Calculated properties

DFT-r2SCAN predicts that a neutral Se-on-Bi antisite in Cu2BiInSe4 (I-42m) (32-atom cell) has an average outward relaxation of the first-neighbor shell around the defect of -0.100 angstrom and a max. displacement of host atoms of 0.198 angstrom. DFT-r2SCAN predicts that neutral Co on the Zr site (Co_Zr) in CoTi3Zr3Se2 (P31m) (supercell of 27 atoms) has an average outward relaxation of the first-neighbor shell around the defect of -0.025 angstrom and a max. displacement of host atoms of 0.372 angstrom. DFT-r2SCAN gives a neutral Zr vacancy (site 3 of 4) in Zr7CN6 (C2/m) (42-atom cell) an average outward relaxation of the first-neighbor shell around the defect of 0.089 angstrom and a max. displacement of host atoms of 0.096 angstrom. DFT-r2SCAN gives a neutral Nb vacancy in Nb2CrIr9 (P4/mmm) (48-atom cell) an average outward relaxation of the first-neighbor shell around the defect of -0.019 angstrom and a max. displacement of host atoms of 0.084 angstrom. DFT-PBEsol gives a neutral Co-on-Pd antisite (next to 10 Co and 2 Pd) in Co5Pd3 (I4/mmm) (32-atom cell) an average outward relaxation of the first-neighbor shell around the defect of -0.054 angstrom and a max. displacement of host atoms of 0.066 angstrom. DFT-r2SCAN gives a neutral Zn-on-Ta antisite in Ta2MoZn (P4/mmm) (32-atom cell) an average outward relaxation of the first-neighbor shell around the defect of -0.021 angstrom and a max. displacement of host atoms of 0.085 angstrom. DFT-r2SCAN predicts that a neutral O vacancy (next to 1 Ru) in LiBa3Ru2O9 (P-3m1) (30-atom cell) has an average outward relaxation of the first-neighbor shell around the defect of 0.165 angstrom and a max. displacement of host atoms of 0.312 angstrom. DFT-r2SCAN predicts that a neutral Sc vacancy (V_Sc) in Sc2Y3 (R-3m) (supercell of 35 atoms) has an average outward relaxation of the first-neighbor shell around the defect of 0.053 angstrom and a max. displacement of host atoms of 0.126 angstrom. DFT-r2SCAN gives a neutral P vacancy (V_P) (site 3 of 4) in AlAu4P10 (R3m) (supercell of 30 atoms) an average outward relaxation of the first-neighbor shell around the defect of -0.121 angstrom and a max. displacement of host atoms of 0.414 angstrom. DFT-r2SCAN predicts that a neutral O vacancy (next to 1 In and 1 Sb) in Ba3InSb2O9 (P-3m1) (45-atom cell) has an average outward relaxation of the first-neighbor shell around the defect of -0.092 angstrom and a max. displacement of host atoms of 0.445 angstrom. DFT-r2SCAN gives a neutral Cu vacancy in Ba3Pt7Cu2 (R-3m) (36-atom cell) an average outward relaxation of the first-neighbor shell around the defect of 0.014 angstrom and a max. displacement of host atoms of 0.167 angstrom. r2SCAN+D3(BJ) gives a neutral I vacancy (V_I) (next to 1 Cl and 1 I) in ICl (Cm) (supercell of 32 atoms) an average outward relaxation of the first-neighbor shell around the defect of -0.499 angstrom and a max. displacement of host atoms of 1.966 angstrom. DFT-r2SCAN predicts that a neutral O vacancy (V_O) (site 4 of 5) in Ti4Pb2O9F2 (C2/m) (supercell of 34 atoms) has an average outward relaxation of the first-neighbor shell around the defect of 0.025 angstrom and a max. displacement of host atoms of 0.196 angstrom. DFT-r2SCAN gives neutral Nb on the Ga site (Nb_Ga) in GaRu4Nb3 (R-3m) (supercell of 32 atoms) (remark: doubtful: the result may have an error that comes from the set-up or the analysis) an average outward relaxation of the first-neighbor shell around the defect of 0.006 angstrom. DFT-r2SCAN predicts that neutral Pd on the vanadium site (Pd_V) in Pd9VTi2 (P4/mmm) (supercell of 48 atoms) has an average outward relaxation of the first-neighbor shell around the defect of 0.036 angstrom and a max. displacement of host atoms of 0.047 angstrom. DFT-r2SCAN predicts that a neutral Na vacancy (V_Na) (site 2 of 2) in AgNa4I5 (R-3m) (supercell of 30 atoms) has an average outward relaxation of the first-neighbor shell around the defect of 0.067 angstrom and a max. displacement of host atoms of 0.194 angstrom. DFT-r2SCAN gives neutral Si on the Au site (Si_Au) (4-fold site) in Au4Y3Si4 (Immm) (supercell of 33 atoms) an average outward relaxation of the first-neighbor shell around the defect of -0.026 angstrom and a max. displacement of host atoms of 0.062 angstrom. DFT-r2SCAN gives a neutral Nb vacancy in Nb3Mo13 (Pm-3m) (32-atom cell) an average outward relaxation of the first-neighbor shell around the defect of -0.041 angstrom and a max. displacement of host atoms of 0.041 angstrom. DFT-r2SCAN gives a neutral Ge vacancy (V_Ge) (site 1 of 3) in Sn3Ge3Si8 (R3m) (supercell of 42 atoms) an average outward relaxation of the first-neighbor shell around the defect of -0.168 angstrom and a max. displacement of host atoms of 0.363 angstrom. DFT-r2SCAN predicts that neutral Ga on the As site (Ga_As) (site 3 of 4) in AlGa6As4Sb3 (P1) (supercell of 28 atoms) has an average outward relaxation of the first-neighbor shell around the defect of -0.022 angstrom and a max. displacement of host atoms of 0.070 angstrom. DFT-r2SCAN gives neutral Cu on the Ni site (Cu_Ni) in Cu7Ni2 (P-62m) (supercell of 27 atoms) an average outward relaxation of the first-neighbor shell around the defect of 0.011 angstrom and a max. displacement of host atoms of 0.013 angstrom. DFT-r2SCAN predicts that a neutral Hf vacancy (V_Hf) in HfS2 (Fd-3m) (supercell of 24 atoms) (remark: doubtful: the cell, or its vacuum, may be too small for this result) has an average outward relaxation of the first-neighbor shell around the defect of 0.287 angstrom and a max. displacement of host atoms of 1.369 angstrom. DFT-r2SCAN predicts that a neutral Al vacancy (V_Al) (next to 6 Al, 3 Co and 3 Ni) in Al3NiCo2 (P3m1) (supercell of 54 atoms) has an average outward relaxation of the first-neighbor shell around the defect of -0.024 angstrom and a max. displacement of host atoms of 0.066 angstrom. DFT-r2SCAN predicts that a neutral P vacancy (V_P) (site 6 of 7) in Al4Ga2InP7 (Imm2) (supercell of 28 atoms) has an average outward relaxation of the first-neighbor shell around the defect of -0.220 angstrom and a max. displacement of host atoms of 0.405 angstrom.